Calculated properties

Task: estimate the DFT (PBEsol) result for orthorhombic Ca$_2$NdMg$_4$Ge$_4$ in Immm.
Answer: Hubbard-I promotion energy of an f electron into empty conduction states 5.4 eV